Calculated properties

tetragonal BaAg2Sb2 (space group I4/mmm); PBEsol; calculated band gap 0.00 eV
orthorhombic Mo2Pd3Au3 (space group Pmmn), 2 + 2 superlattice; PBEsol; calculated band gap 0.00 eV